According to GGA-PBEsol, a sheet of ZrSiTe (+2% uniaxial strain along a shortest lattice vector) has a uniaxial membrane stress (negative in compression) of 3.386 N/m.